Computed values

Task: estimate the DFT-PBEsol result for a freestanding 3 nm thick membrane with (111) surface orientation, made of Ni (Fm-3m) (15 atomic layers thick, [10-1] transport at 300 K, states projected onto atom-centered spheres).
Answer: share of the ballistic conductance carried by surface states (over 75% of their weight within 5 Å of the surface) 0.0 %